Simulation summary

| crystal | symmetry | method | bulk modulus [GPa] |
|---|---|---|---|
| CsCuC₂ | P4/mmm | PBEsol | 30 |
| Sc₂AlSiGe | Imm2 | HSE06 | 99 |